Calculated properties

A (1 2 1)-oriented surface of orthorhombic YCrO$_{3}$ (yttrium chromite) [Pnma, orthorhombic] was studied in band alignment (HSE06, as a correction to r2SCAN) (remark: about 0.3 eV less on a face of like energy), where its E$_{v}$(InP) − E$_{v}$ at the HSE06 level equals 1.10 eV and its minimum carrier injection barrier from InP at the lowest-energy surface in HSE06 equals 1.10 eV.
Within band alignment (HSE06, as a correction to r2SCAN), a (0001)-oriented surface of rhombohedral PbMgO$_{3}$ (lead magnesium oxide) [R-3, rhombohedral] (against: InP) (remark: about 0.5 eV more on a face of like energy) is found to have an E$_{v}$(InP) − E$_{v}$ at the HSE06 level of 1.47 eV.
Within band alignment (HSE06, as a correction to r2SCAN), a (1 1 0)-oriented surface of Ruddlesden-Popper SrNdCoO$_{4}$ [I4mm, tetragonal] (remark: about 0.6 eV less on a face of like energy; 4f levels left out) is found to have an E$_{v}$(InP) − E$_{v}$ at the HSE06 level of 1.08 eV.
Within band alignment (HSE06, as a correction to r2SCAN), a (1 1 1)-oriented surface of monoclinic HfSnO$_{4}$ (hafnium tin oxide) [P2/c, monoclinic] (against: InP) (remark: about 0.3 eV less on a face of like energy) is found to have an E$_{v}$(InP) − E$_{v}$ at the HSE06 level of 3.02 eV.